Simulation summary

cubic CdF₂ was studied in PET-OMAD-S (machine-learned potential), where its shear modulus (Hill average) equals 28.43 GPa, its Young's modulus (Hill average) equals 78.27 GPa, its elastic constant C11 equals 175.2 GPa, its elastic constant C12 equals 71.22 GPa, its elastic constant C44 equals 18.52 GPa and its Poisson's ratio (Hill average) equals 0.377. In the lab, it shows a shear modulus of 32.62 GPa (fluorite, 295 K, Hill average of single-crystal constants, ultrasonic pulse), a C11 of 184 GPa (fluorite, single crystal, 295 K), a C12 of 68 GPa (fluorite, single crystal, 300 K, ultrasonic), a C44 of 22 GPa (fluorite, single crystal, 295 K) and a Poisson's ratio of 0.358 (fluorite, 295 K, Hill average of single-crystal constants, ultrasonic pulse).
Hg₃GaAu₄Mg₄ (P4̄3m) was studied in MACE-MPA-0 (machine-learned potential), where its shear modulus (Hill average) equals 4.55 GPa, its Young's modulus (Hill average) equals 13.27 GPa, its elastic constant C11 equals 57.96 GPa, its elastic constant C12 equals 48.69 GPa, its elastic constant C44 equals 4.50 GPa and its Poisson's ratio (Hill average) equals 0.457.
Within DFT (LDA), WCdBa₂O₆ (I4/m) is found to have a shear modulus (Hill average) of 43.52 GPa, a Young's modulus (Hill average) of 118.8 GPa, an elastic constant C11 of 222.1 GPa, an elastic constant C12 of 98.78 GPa and an elastic constant C13 of 112.2 GPa.
Within PET-OMat-S (machine-learned potential), GaAlSc₆N₂ (Fm3̄m) is found to have a shear modulus (Hill average) of 87.60 GPa, a Young's modulus (Hill average) of 207.0 GPa, a highest zone-centre vibration of the computed cell of 507.5 cm⁻¹, an energy of mixing from Sc3GaN and Sc3AlN in the Pm-3m structure of 0.478 meV/atom, a Poisson's ratio (Hill average) of 0.181 and a longitudinal speed of sound in a polycrystal of 7.665 km/s.